Li2MgO2 in Fdd2 / DFT (r2SCAN) / mass per unit volume 2.36 g/cm³ / decomposition energy (negative if stable) 114 meV per atom / cohesive energy 4.37 eV atom⁻¹
hexagonal Be4C3Mo in P63/mmc / DFT (r2SCAN) / bulk modulus B0 251 GPa
orthorhombic Br4CrK2 in Cmce / r²SCAN+rVV10 fit to orders, Monte Carlo / Curie temperature from energy mapping 288 K
K2Al2Sb2O7 in P-3m1 / DFT (r2SCAN) / bulk modulus B0 52 GPa
monoclinic Br2ClU in P21/m / r²SCAN+rVV10 (remark: the magnetic order is undecided) / total magnetic moment per atom 0.75 μB per atom
TlPbGaF6 in P3 / DFT-PBE / total magnetic moment per atom 0.00 μB per atom
Sc2TiPt5 in I4/mmm / DFT-PBE / highest magnetic moment on any atom 0.87 Bohr magnetons / saturation magnetization 0.14 T / absolute value of the spin polarization at EF 44 % / ferromagnetic stabilization energy relative to the lowest competing magnetic order 24 meV per magnetic atom
tetragonal ordered LiBr0.75Cl0.25 in I-42m / r²SCANh / formation energy per atom -1.85 eV atom⁻¹
orthorhombic MnO2 in Pbcn / a study of an altermagnet's splitting in HSE06 (with r²SCAN's k-mesh correction) / mean AM spin splitting at the HSE06 level 0.065 eV
tetragonal MnRuSn4 in I422 / DFT (r2SCAN) / ferromagnetic stabilization energy at fixed geometry -8.4 meV per magnetic atom / change in E_AFM − EFM per 1% volume expansion -3.02 meV per magnetic atom / ratio of magnetic moment magnitudes, parallel to antiparallel spin order 0.94 / excess volume ΔV/V of the FM configuration over the antiparallel configuration -0.42 %
tetragonal ordered Mg0.25Zn0.75Te in I-42m / r²SCAN with spin-orbit coupling / r²SCAN valence-band split-off gap Δso 0.854 eV / VBM spin splitting (r2SCAN) 0.000 meV / spin splitting at the bottom of the conduction band with the r2SCAN meta-GGA 0.000 meV / αR (CBM, r2SCAN) 0.06 eV Å / proportion of conduction band edge spin polarization along one axis, r2SCAN meta-GGA 50 %
RbTlSeO3 in P-3m1 / hybrid DFT (HSE06) / calculated E_gap 3.81 eV
TlLuSe2 in P63/mmc / DFT (r2SCAN) / mass per unit volume 7.88 g/cm³ / cohesive energy 4.38 eV atom⁻¹
tetragonal GeIrLa in I41md / DFT-PBE / formation energy per atom -0.83 eV atom⁻¹
monoclinic AsCd3I3 in Cm / r²SCAN+rVV10 / decomposition energy (negative if stable) 28 meV per atom
monoclinic CoF6NaNi in Cm / r²SCAN+U / mean atomic volume 12.3 A^3/atom
trigonal In2LuRh3 in P-3m1 / DFT (r2SCAN) / modulus of rigidity 54.9 GPa / tensile modulus 148 GPa
rhombohedral Ba6EuTe7 in R-3 / DFT-PBE / highest magnetic moment on any atom 6.89 Bohr magnetons / saturation magnetization 0.14 T / ferromagnetic stabilization energy relative to the lowest competing magnetic order 0.0 meV per magnetic atom
monoclinic K5Lu14Na4O26Rb in Pm / r²SCANh / formation energy per atom -3.15 eV atom⁻¹
trigonal BiGa2Ni2Zn in P-3m1 / DFT-PBE / formation energy per atom -0.25 eV atom⁻¹
rhombohedral As7Fe2Ge5Rb6 in R3m / DFT-PBEsol / calculated E_gap 0.00 eV
tetragonal Eu2O4V in I4/mmm / DFT (r2SCAN) / mass per unit volume 7.74 g/cm³ / decomposition energy (negative if stable) -31 meV per atom / cohesive energy 6.04 eV atom⁻¹ / density of states at the Fermi energy 1.06 per eV per atom
tetragonal BaCuMnO5Y in P4/nmm / hybrid DFT (HSE06) / formation energy per atom -2.35 eV atom⁻¹
monoclinic AsBiPoS2 in P21/c / DFT (r2SCAN) / mass per unit volume 6.28 g/cm³ / decomposition energy (negative if stable) 74 meV per atom / cohesive energy 2.83 eV atom⁻¹